Calculated properties

Compound; Space group; Case; Functional; Work function [eV]
(010)-oriented Ca2BiPtO6 surface; P21/c; top layer O, then O and CaO; r2SCAN meta-GGA; 5.39
laitakarite (Bi4Se3); -; (0001) slab, top layer Se, then Bi; r2SCAN+rVV10; 5.03
(111)-oriented GaSi64 surface; P-43m; top layer 16 Si, then 15 Si; r2SCAN meta-GGA; 4.79
(010)-oriented Zr3NiPt2ZnAl2 surface; Amm2; top layer Zr, then Pt; r2SCAN meta-GGA; 3.92
LaAgIn2; Cmcm; (001) surface, ending in half a plane of In over LaAg; r2SCAN meta-GGA; 3.69
(001)-oriented Pd2In surface; Pnma; top layer Pd, then In; r2SCAN meta-GGA; 4.40
(101)-oriented BaSc2Bi2S surface; P4/mmm; top layer half a layer of ScS, then Bi; r2SCAN+rVV10; 3.56
(001)-oriented chalcopyrite TlCuS2 surface; I-42d; top layer TlCu, then 2 S; r2SCAN meta-GGA; 3.58